{"compound": "AlCuIrNi", "system": "(110) thin film, about 8 Å thick, with Pt for the outermost Al", "method": "PBEsol", "work function [eV]": 5.32}